crystal & symmetry & method & remark & total magnetic moment per atom [μB per atom] \\
\hline
BaCs2O6P2 & R-3m, #166 & r2SCAN+rVV10 & - & 0.00 \\
RbTe3YZn & Cmcm, #63 & HSE06 & - & 0.00 \\
BiLiNd & Pnma, #62 & r2SCAN+rVV10 & 4f moments left out; the magnetic order is undecided & 0.00 \\
Ag2Al3Y & P6/mmm, #191 & r2SCAN & - & 0.00 \\
tin(IV) selenate (Sn(SeO4)2) & P-3, #147 & r2SCAN & - & 0.00 \\
ZnGaPS & Pmm2 & HSE06+D3 & - & 0.00 \\
Ag7CdLi4 & P-1, #2 & r2SCAN & - & 0.00 \\
BeMg3S4 & I-42m, #121 & r2SCAN & - & 0.00 \\
IrO6Y3 & R-3, #148 & r2SCANh & - & 0.00 \\
Sr3PrMg8(PO4)8 & P3 & PBE0 & 4f moments left out; the magnetic order is undecided & 0.02 \\
As4Na4SiSr2 & Cmc21, #36 & HSE06 & - & 0.00 \\
rubidium aluminum molybdate (RbAlMo2O8) & P-3m1, #164 & r2SCAN+rVV10 & - & 0.00 \\
Ir6MnRe & P4/mmm, #123 & r2SCAN & - & 0.00 \\
Ca7NaO16V8 & C2/m, #12 & HSE06 & - & 0.16 \\
cobalt antimony sulfide (CoSbS) & P213, #198 & r2SCANh & - & 0.00 \\
BiScTe3 & R3m, #160 & rev-vdW-DF2 & - & 0.00 \\